DFT results

[r²SCAN] Ga3InCu4Ca2 (P-4m2): plasma frequency = 5.59 eV, rms Fermi velocity = 7.32 ×10⁵ m/s, resistivity times mean free path = 12.1 ×10⁻¹⁶ Ω m², lowest plasma frequency = 3.74 eV, highest plasma frequency = 6.32 eV, resistivity times mean free path along best axis = 9.63 ×10⁻¹⁶ Ω m²